Calculated properties

Calculations on trigonal Sn3C2Ge [P3m1] with PBEsol yield a lattice parameter along the a axis of 3.730 angstrom, a c-axis lattice parameter of 9.718 angstrom, a crystallographic density D_x of 6.421 g/cm³, a ⟨d_NN⟩ of 2.263 angstrom and a separation of the closest pair of atoms of 2.189 angstrom.
Calculations on the orthorhombic CrB (001) surface (film 8.7 angstroms in thickness) with MACE-MPA-0 (machine-learned potential) yield a specific surface energy of 3.62 J/m2.
Calculations on a substitutional iron impurity at the cobalt site in trigonal CoAgCu2 [P3m1] (doped with 11.1% iron) with r2SCAN yield a lattice parameter along the a axis of 2.634 angstrom, a c-axis lattice parameter of 8.674 angstrom, a ⟨d_NN⟩ (dopant site, 12-fold coordination) of 2.670 angstrom and a ΔV/V (per-atom volumes) of 0.240 %.
Calculations on the hexagonal Mn3Ir (10-10) surface [P63/mmc] (film 13.4 angstroms in thickness) with PBE (remark: doubtful) yield a specific surface energy of 2.70 J/m2.
Calculations on a substitutional gallium impurity at the cadmium site in cubic Pt3Cd [Pm-3m] (1 out of 8) with r2SCAN yield a substitution energy E_sub of -0.78 eV.
With PET-OMat-S (machine-learned potential), we obtain for a neutral interstitial copper atom in triclinic Ga5AlP6 [P1] (relative to the pure elements, supercell of 24 atoms) a ΔE_f of 1.49 eV.
With r²SCAN+D3(BJ), we obtain for trigonal Ga4TeSe3 [P3m1] (remark: doubtful: it includes the strain energy of another functional's geometry) a ΔH_f of -0.60 eV atom⁻¹.
Calculations on the monoclinic AlNbO4 (100) surface (film 5.8 angstroms in thickness) with HSE06@PBE yield a calculated E_gap of 5.79 eV.
Calculations on Zn2SnGeN4 [Pc] with PBE yield a lattice parameter along the a axis of 5.393 angstrom, a lattice constant b of 5.713 angstrom and a c-axis lattice parameter of 8.549 angstrom.
Calculations on the rhombohedral In3Al2P5 (11-20) surface [R3m] (film 6.1 angstroms in thickness) with PET-OMat-S (machine-learned potential) yield a specific surface energy of 0.68 J/m2.
Calculations on monoclinic InGaScAlO6 [Cm] with PBE yield an electron effective mass m* of 0.34 mₑ.
With PET-OMat-S (machine-learned potential), we obtain for Ga substituting for Sn in PbSnSSe [R3m] (1 in 7) a substitution energy E_sub of 0.36 eV.